Calculated properties

## InSb-IV in Cmcm, orthorhombic, uniaxial strain ∥ [001]: +2.4%
r²SCAN results
remark: doubtful
strain energy: 1.375 meV per atom

## CsS2Sb in R-3m, rhombohedral
r²SCAN results
me*: 0.26 m_0

## InSb2Sn in Cmmm, orthorhombic
AM05 results
N(E) within ~0.2 eV of EF: 0.593 states/eV per atom
avg. Fermi velocity vF: 8.347 10⁵ m/s

## Pb6S2SeTe3 in C2/m
PET-MAD-S 1.6 (machine-learned potential) results
lowest zone-centre optic mode frequency (negative when imaginary): 19.86 1/cm

## Ga2RhZn3 in Immm, orthorhombic
r²SCAN results
N(E) within ~0.2 eV of EF: 0.327 states/eV per atom

## Nb3O10V in Pm, monoclinic
HSE06+D3(BJ) results
computed band-gap energy: 3.28 eV

## CCo2NiSc in P4/mmm, tetragonal
LDA results
atomic volume: 10.5 Å^3/atom

## Hf2MoNb3 in Cmmm, orthorhombic
rMGGAC results
N(E) within ~0.4 eV of EF: 1.024 states/eV per atom

## Cd4MnSeTe4 in R3m, rhombohedral
r²SCAN results
remark: not the ground state
atomic volume: 33.3 Å^3/atom

## As4Be2GeSn in I-4, tetragonal, under biaxial strain of +1% in the (001) plane
GGA-PBEsol results
strain energy: 1.616 meV per atom
direction-averaged in-plane stress σip (positive for tension): 1.232 GPa

## CP4Sn2 in Aea2, orthorhombic
rev-vdW-DF2 results
remark: doubtful: the gap is so narrow that the bands may be crossed or inverted
computed Eg^dir: 0.549 eV

## Cu3Ti5 in P-4m2, tetragonal
HSE results
computed band-gap energy: 0.00 eV